Relaxed structures from a DFT study of an ordered monolayer of the aminosilane C8H21NSi (O-H* + R-SiMe2(NMe2) → O-SiMe2R* + HNMe2, R = butyl) on hydroxylated monoclinic HfO2(-111), with 2.3 terminal OH and 2.3 bridging OH per nm²; 2.29 molecules per nm², 1 per cell

They can include metastable forms, forms that only their symmetry keeps from distorting, and reference structures, such as a clean host or a free molecule. Many lattices were held, and may come from another functional. Learned potentials proposed many of the starting structures, and made any amorphous part.

A slab (6 C, 18 H, 12 Hf, 26 O and 1 Si atoms), relaxed in rev-vdW-DF2 with the first 15 atoms held:
63
Lattice="6.2653 3.6776 0 -5.6051 3.6776 0 0 0 42" pbc="T T F"
H 0.147 4.444 1
O 0.931 4.414 1.553
H 1.708 5.996 1.786
O -4.044 3.063 2.193
O 4.985 4.115 2.716
O -1.425 4.201 2.89
O 1.743 1.993 3.307
Hf -2.37 2.307 3.262
Hf 3.756 2.563 3.466
Hf 0.655 3.842 3.483
O 2.648 4.372 3.526
Hf 0.508 0.409 3.786
O 0.212 5.793 4.186
O -0.556 2.245 4.377
O -3.368 3.201 4.727
O 3.699 2.772 5.44
O 1.009 3.828 5.79
O 0.206 0.297 5.946
Hf -0.118 5.657 6.304
Hf -0.267 2.278 6.547
O -1.383 4.089 6.622
O -2.245 1.679 6.679
Hf -3.361 3.487 6.754
Hf 2.754 3.793 7.003
O 1.777 1.794 7.357
O 1.63 5.622 7.517
O 4.543 3.005 7.863
O -0.269 2.534 8.58
O -3.074 3.522 8.924
O 2.413 3.647 9.119
Hf 1.471 1.673 9.506
O -0.018 5.056 9.732
Hf 4.491 3.201 9.839
Hf 1.989 5.6 9.829
Hf -1.266 3.462 10.038
O -5.359 3.766 10.014
O -2.189 1.56 10.367
O -2.353 5.318 10.584
O 0.421 2.711 11.128
H 0.946 3.455 11.534
O 1.724 5.178 11.78
H 5.29 3.995 12.483
H -1.054 6.025 12.623
H -3.655 4.438 12.702
C -0.332 6.734 13.069
Si 1.396 5.973 13.195
H -2.571 3.222 13.448
C -3.591 3.647 13.467
H 0.22 3.146 13.845
H 4.864 3.313 14.061
H -3.727 4.131 14.45
H 2.4 4.195 14.584
C 1.45 4.762 14.638
C 0.261 3.797 14.74
H -0.685 4.372 14.741
H -1.071 1.397 15.232
H 1.511 5.363 15.568
H 1.205 2.288 15.968
C 0.293 2.915 15.991
C -0.947 2.033 16.123
H -1.859 2.645 16.217
H 0.39 3.56 16.883
H -0.893 1.374 17.004

A slab (6 C, 18 H, 12 Hf, 26 O and 1 Si atoms), relaxed in rev-vdW-DF2 with the first 15 atoms held:
63
Lattice="6.2653 3.6776 0 -5.6051 3.6776 0 0 0 42" pbc="T T F"
H 0.147 4.444 1
O 0.931 4.414 1.553
H 1.708 5.996 1.786
O -4.044 3.063 2.193
O 4.985 4.115 2.716
O -1.425 4.201 2.89
O 1.743 1.993 3.307
Hf -2.37 2.307 3.262
Hf 3.756 2.563 3.466
Hf 0.655 3.842 3.483
O 2.648 4.372 3.526
Hf 0.508 0.409 3.786
O 0.212 5.793 4.186
O -0.556 2.245 4.377
O -3.368 3.201 4.727
O 3.697 2.767 5.438
O 1.008 3.827 5.791
O 0.205 0.297 5.944
Hf -0.115 5.655 6.298
Hf -0.269 2.277 6.555
O -1.382 4.089 6.623
O -2.246 1.679 6.679
Hf -3.36 3.489 6.756
Hf 2.752 3.793 6.997
O 1.772 1.791 7.359
O 1.631 5.627 7.516
O 4.548 3.007 7.849
O -0.276 2.532 8.591
O -3.07 3.524 8.938
O 2.412 3.647 9.101
Hf 1.469 1.676 9.513
O -0.014 5.05 9.731
Hf 4.495 3.203 9.815
Hf 1.986 5.596 9.825
O -5.359 3.762 10.031
Hf -1.264 3.463 10.064
O -2.189 1.544 10.36
O -2.344 5.343 10.588
O 0.434 2.707 11.124
H 0.951 3.46 11.531
O 1.738 5.107 11.767
H -2.843 3.938 12.533
H -1.609 2.624 12.741
C -2.536 3.07 13.145
H 3.212 3.124 13.241
Si 2.357 5.452 13.265
H 0.616 7.114 13.769
C 3.075 3.879 14.042
H 1.171 1.768 14.102
H 0.385 3.34 14.142
H -2.287 3.47 14.145
C 0.972 6.208 14.287
H 4.093 4.124 14.392
H 0.111 5.531 14.4
C 0.955 2.627 14.763
C 2.275 3.263 15.201
H 1.306 6.51 15.294
H -0.832 1.694 15.624
H 2.884 2.494 15.716
C 0.097 2.187 15.948
H 2.067 4.037 15.964
H 0.642 1.477 16.592
H -0.181 3.053 16.573

A slab (6 C, 18 H, 12 Hf, 26 O and 1 Si atoms), relaxed in rev-vdW-DF2 with the first 15 atoms held:
63
Lattice="6.2653 3.6776 0 -5.6051 3.6776 0 0 0 42" pbc="T T F"
H 0.147 4.444 1
O 0.931 4.414 1.553
H 1.708 5.996 1.786
O -4.044 3.063 2.193
O 4.985 4.115 2.716
O -1.425 4.201 2.89
O 1.743 1.993 3.307
Hf -2.37 2.307 3.262
Hf 3.756 2.563 3.466
Hf 0.655 3.842 3.483
O 2.648 4.372 3.526
Hf 0.508 0.409 3.786
O 0.212 5.793 4.186
O -0.556 2.245 4.377
O -3.368 3.201 4.727
O 3.697 2.768 5.44
O 1.008 3.827 5.79
O 0.207 0.296 5.945
Hf -0.117 5.656 6.303
Hf -0.268 2.276 6.548
O -1.381 4.089 6.63
O -2.246 1.679 6.674
Hf -3.36 3.487 6.755
Hf 2.753 3.794 7
O 1.776 1.793 7.36
O 1.631 5.623 7.515
O 4.548 3.013 7.857
O -0.276 2.516 8.583
O -3.078 3.517 8.931
O 2.412 3.647 9.112
Hf 1.471 1.671 9.51
O -0.018 5.05 9.714
Hf 4.493 3.202 9.829
Hf 1.985 5.592 9.835
Hf -1.265 3.459 10.039
O -5.357 3.758 10.038
O -2.194 1.555 10.381
O -2.343 5.329 10.578
O 0.421 2.71 11.122
H 0.941 3.456 11.537
O 1.703 5.12 11.78
H -3.772 4.481 12.542
H 5.262 3.816 12.645
H -2.505 3.3 13.005
H -0.988 5.849 12.993
Si 1.522 5.931 13.215
C -3.515 3.679 13.25
C -0.241 6.603 13.296
H -0.438 3.555 13.78
H 0.775 2.368 14.246
H 5.099 3.251 14.315
H -3.448 4.131 14.255
H 2.646 4.058 14.356
C 0.045 3.088 14.658
C 1.925 4.826 14.698
H -1.56 1.627 14.896
H 2.487 5.468 15.399
C -0.996 2.354 15.494
C 0.781 4.153 15.462
H 0.053 4.913 15.805
H -1.721 3.063 15.931
H -0.521 1.812 16.329
H 1.178 3.684 16.383
